[r2SCAN+rVV10] Sc5Bi4As [I4/mmm]: ρ = 7.39 g/cm3, E_coh = 4.40 eV per atom, DOS at the Fermi level = 0.16 per eV per atom
[r2SCAN, against HSE06's band edges] TlYW2O8 [C2/c], N on O's site: depth ΔE of the deepest defect level from the closer of E_c and E_v = 1.27 eV, dopant acceptor ionisation energy from the valence-band edge = 1.27 eV
[GGA-PBEsol] CrB-type HfAl, (111) surface: E_surf = 1.88 J/m²
[r2SCAN+rVV10] Li4Sr3La5O12 [Pm]: ρ = 5.71 g/cm3, energy relative to the most stable decomposition products = 46 meV per atom, E_coh = 5.87 eV per atom, DOS at the Fermi level = 0.12 per eV per atom